Calculated properties

* NiSe, (110) film, about 9 Å thick: HSE12s theoretical band gap Eg 0.0 eV
* B8 AlAs, Bi dopant on an Al site, 1 in 18: DFT-PBEsol substitutional energy 1.7 eV
* Ba2Ga2Al2Se5S3 (P1): DFT (r2SCAN) K0 31 GPa
* Pt2PdAl (Fmmm), Sn dopant on an Al site, 1 in 8: HISS near-Fermi-level density of states (DOS, window half-width ≈ 0.4 eV) 0.358 states/eV per atom
* Al5NAs3Sb (Cm): DFT-PBEsol atomic volume 21 Å3/atom
* Co3Cu(11-20) (R-3m), 4.9 Å film: DFT-PBEsol magnetization M 1.3 μ_B/atom
* ZnV2O4 (I41/amd), Bi substituting for V, 1 in 8: DFT (r2SCAN) near-Fermi-level density of states (DOS, window half-width ≈ 0.4 eV) 0.413 states/eV per atom, spin polarisation of the electronic states near the Fermi level -5.98 %, net μ_spin per cell 1.566 μ_B, max. atomic spin moment ms 1.821 μ_B
* Nb2W3Mo2 (R-3m), neutral W-on-Nb antisite, 28-atom cell: hybrid DFT (HSE06) near-Fermi-level density of states (DOS, window half-width ≈ 0.4 eV) 0.351 states/eV per atom